| Compound | Symmetry | Case | Theory | Remark | Equilibrium activation energy for diffusion by the Ta vacancy mechanism, relative to its most stable site (Ta-rich limit) [eV] | Equilibrium activation energy for diffusion by the Ta vacancy mechanism, relative to its most stable site (Si-rich limit) [eV] |
|---|---|---|---|---|---|---|
| tantalum disilicide (TaSi₂) | P6₂22 | hafnium impurity atoms dissolved, element-rich limits at μi = μi(pure element) or where a vacancy formation energy reaches zero, other compounds neglected | r2SCAN meta-GGA | this method missed its lab check; this route is in doubt | 9.10 | 7.72 |